Simulation summary

[DFT (r2SCAN)] Ag16Cu8AuP7Se32 (P1): V/N = 23 Å^3/atom